Calculated properties

When Ni3Co3Fe2 (space group P-4m2) (biaxial ε∥ = -0.8%, (001) plane) is calculated with PBE, the net spin moment is 1.49 μB per atom.